First-principles data

Formula  Symmetry  Case  Theory  net spin magnetisation per cell [μ_B]  Maximum local spin moment [μ_B]
ordered Na₀.₅Li₀.₅SnBr₃  No. 146  Bi(Sn) (site 1 of 2), substitution level 1/6  optPBE-vdW  1  0.357
triclinic La₂W₂O₉  -  Cd(La) (site 2 of 2), substitution level 1/4  WC  1  0.449